Simulation summary

Compound, Space group, Case, Functional, Remark, Result
Nb2Mo3Se10, Cm, -, rev-vdW-DF2, doubtful: it includes the strain energy of another functional's geometry, formation energy per atom -0.7 eV/atom
Co₃Ni(100) slab, Pmmn, 11.9 Å thin film, r²SCAN+rVV10, -, DOS near E_F (about ±0.2 eV) 0.736 states/eV per atom; spin polarisation near the Fermi level -60.21 %; maximum spin magnetic moment on a single atom 1.983 Bohr magnetons
Cs₂TaBrI₅, I4mm, "substitutional Te on the Br site (TeBr), sublattice concentration 1/4", LDA, doubtful: it includes the strain energy of another functional's geometry, substitution energy 1.5 eV
PtSiS(100) slab, Pca2₁, 11.5 Å thin film, HSE, "doubtful: the k-points may have missed a band edge, or a crossing of bands", calculated lowest direct band-gap energy E_dir 0.832 eV
In₄HgTe₃(110) slab, P2/c, 11.1 Å thin film, BEEF-vdW, -, DOS near E_F (about ±0.2 eV) 0.292 states/eV per atom
V₄AuAlB₂, Amm2, -, LDA, -, DOS near E_F (about ±0.4 eV) 0.589 states/eV per atom
D024 TiPt₃, -, "substitutional Na on the Ti site (NaTi) (site 2 of 2), sublattice concentration 1/8", GGA-PBEsol, -, DOS near E_F (about ±0.4 eV) 0.492 states/eV per atom
ordered NiGa₀.₈Al₀.₂(101) slab, P4/mmm, 8.5 Å thin film, vdW-DF2, -, DOS near E_F (about ±0.2 eV) 0.578 states/eV per atom
LaCoC, P21/c, "(010) surface, 6.2 Å film", GGA-PBEsol, -, ionization energy 2.5 eV
Lu₂Au₂Sn, P4₂/mnm, -, GGA-PBEsol, -, formation energy per atom -0.8 eV/atom
HfPtGa, P6̄2c, "substitutional In on the Ga site (InGa), sublattice concentration 1/12", r²SCAN, -, a-axis lattice constant 7.158 angstrom; c 7.047 angstrom; average of the 4 shortest interatomic distances from the doping site 2.725 angstrom; change in average atomic volume 0.926 %
Y8Si3Te3Se, R-3m, "neutral Se interstitial, 30-atom cell", r²SCAN, -, maximum host-atom displacement 0.029 angstrom
TiNbMoCo(010) slab, Imm2, 4.3 Å thin film, AM05, -, vacuum work function 3.5 eV
SrMg₂As₂, P3̄m1, -, LDA, doubtful: it includes the strain energy of another functional's geometry, formation energy per atom -1.0 eV/atom
NiBiSe(001) slab, P2₁3, 12.3 Å thin film, r²SCAN, -, E_surf 0.5 J m⁻²
Rh2Pt, Pnma, -, r²SCAN+SOC, -, DOS near E_F (about ±0.4 eV) 1.459 states/eV per atom
HfPd₂Cu(100) slab, Pmmn, 9.1 Å thin film, OFR2, doubtful: it includes the strain energy of another functional's geometry, E_surf 1.8 J m⁻²
CaCoMnGe₂, I4̄m2, "neutral Co vacancy defect (VCo), 25-atom supercell, elemental reference states", r²SCAN, "doubtful: the run may have ended in a false, metastable or unconverged electronic or spin state", E_f 0.6 eV
orthorhombic BeSiN₂, -, "substitutional Au on the Be site (AuBe), sublattice concentration 1/8", HSE, -, a-axis lattice constant 5.057 angstrom; cell parameter along the b axis 5.858 angstrom; c 4.718 angstrom; average of the 4 shortest interatomic distances from the doping site 2.131 angstrom; change in average atomic volume 5.476 %
L12-ordered AgCu₃(111) slab, -, 8.6 Å thin film, rev-vdW-DF2, -, calculated E_g 0.0 eV
ZrGeO4, I41/a, -, CAM-B3LYP, -, calculated widest gap in the density of states around E_F 9.128 eV; calculated energy gap between occupied and unoccupied states 9.128 eV
TaSnS₄, C2/m, -, HSE06+D3(BJ), -, DOS near E_F (about ±0.4 eV) 0.270 states/eV per atom
ordered K₂.₅Li₀.₅As, R3̄m, -, GGA-PBEsol, -, bulk modulus B 16 GPa
BeZnS₂(010) slab, Cm, 5.4 Å thin film, r²SCAN+D4, -, E_surf 0.7 J m⁻²
Mn2VS4, C2/m, "(001) surface, 15.6 Å film", HSE, -, calculated E_g 0.0 eV
UNi₂P₂, I4/mmm, "neutral Ni vacancy defect (VNi), 25-atom simulation cell", TM, -, DOS near E_F (about ±0.4 eV) 1.059 states/eV per atom; spin polarisation near the Fermi level 40.70 %; net μ_spin per cell 9.805 Bohr magnetons; maximum spin magnetic moment on a single atom 1.899 Bohr magnetons
NbRu2Al, P4/mmm, "(110) surface, 4.4 Å film", MACE-MPA-0 (machine-learned potential), -, E_surf 2.1 J m⁻²
Y₃Rh₉Sn₃Si₂, P6̄2m, "substitutional Lu on the Y site (LuY), sublattice concentration 1/6", r²SCAN+SOC, doubtful: it includes the strain energy of another functional's geometry, substitution energy 0.0 eV
Y3GaN, R-3m, -, r²SCAN, -, a-axis lattice constant 6.699 angstrom; c 8.203 angstrom
V₂Ru(101̄1) slab, P3̄m1, 10.7 Å thin film, r²SCAN, -, vacuum work function 3.9 eV
In2Al5GaTe4S4, Cm, -, HSE06+D3, -, a-axis lattice constant 34.37 angstrom; cell parameter along the b axis 3.872 angstrom; c 6.703 angstrom; volumetric mass density 4.073 g/cm3; average nearest-neighbour interatomic distance 2.515 angstrom; β (conventional cell) 101.2 degrees
CaMnF₅, C2/c, "substitutional Mg on the Mn site (MgMn), sublattice concentration 1/4", r²SCAN, not the ground state, a-axis lattice constant 8.932 angstrom; cell parameter along the b axis 6.343 angstrom; c 7.697 angstrom; average of the 6 shortest interatomic distances from the doping site 1.971 angstrom; change in average atomic volume -2.889 %